{"compound": "clean Pd(111)", "system": "Br atom (bonded to 3 Pd of the surface) of reacted HBr (split into Br (on Pd) and H (on Pd)), coverage 0.95 per nm²", "method": "RPBE ΔSCF on r2SCAN+rVV10 geometries", "remark": "other products may be lower", "EB(Br 3d5/2) (EF = 0, calibrated to one experimental line) [eV]": 68.69}